First-principles data

DFT-LDA predicts that SrRuO3 (space group Cmcm) (remark: doubtful: it includes the strain energy of another functional's geometry) has an energy relative to the I4/mcm structure of 19.80 meV/atom.

PW91 gives SrHfO3 (space group Imma) (remark: doubtful: it includes the strain energy of another functional's geometry) an energy relative to the I4/mcm structure of -3.45 meV/atom.